When the (100) facet of monoclinic lithium copper oxide (LiCuO₂) in #11 is calculated with r2SCAN+U+rVV10, the ionization energy is 6.64 eV.

We ran r²SCAN on trigonal AgHf₈C₄S₈ in #164 and found that its volume is 18.5 Å³ per atom.

In the lab, Co3B (Pnma) shows a density of 8.131 g/cm³ (X-ray). When tetragonal tricobalt boride in #140 is calculated with r²SCAN, the density is 8.43 g/cm³, the energy above competing phases is 77 meV/atom, the cohesive energy is 5.16 eV/atom and the states at Fermi level is 0.72 per eV per atom.

When the (0001) facet of trigonal magnesium beryllium nitride (MgBe₂N₂) in #164 is calculated with r²SCAN, the surface energy is 1.43 J/m².

When orthorhombic Mg₂Zn₁₆P₆Se₉ in #22 is calculated with r2SCAN+rVV10, the volume is 20.6 Å³ per atom.

When trigonal bismuth aluminum tungsten oxide (BiAlWO₆) in #143 is calculated with r²SCAN, the shear modulus is 59 GPa and the Young's modulus is 145 GPa.

When tetragonal ordered PtSe₀.₅S₀.₅ in #81 is calculated with HSE, the formation energy is -0.51 eV per atom.

We ran HSE on monoclinic Cs₂NaY₄CuTa₈O₂₈ in #5 and found that its calculated band gap is 3.60 eV.

When the (211) facet of tetragonal hafnium niobium silicide (Hf₂NbSi₂) in #127 is calculated with r²SCAN, the surface energy is 2.26 J/m².

When monoclinic tantalum molybdenum carbide (Ta₂MoC₃) in #12 is calculated with r²SCAN, the volume is 10.9 Å³ per atom.

We ran r2SCAN+rVV10 on NaCaSbTe3 in Imm2 and found that its formation energy is -0.96 eV per atom.

We ran r2SCAN+rVV10 on Sn2(BF4)F3 in Pnma and found that its shear modulus is 6 GPa and its Young's modulus is 17 GPa.

When orthorhombic intermetallic Sc₆Fe₂Al in #71 is calculated with r²SCAN, the formation energy is -0.13 eV per atom.

When tetragonal iron chromium oxide (Fe₃CrO₆) in #119 is calculated with r2SCAN+U, the formation energy is -1.82 eV per atom.

We ran r2SCAN+rVV10 on the (031) facet of orthorhombic mercury cadmium fluoride (HgCd₂F₆) in #71 and found that its surface energy is 0.58 J/m².

We ran r²SCAN on tetragonal lanthanum cobalt sulfide (La₅CoS₄) in #87 and found that its formation energy is -1.90 eV per atom.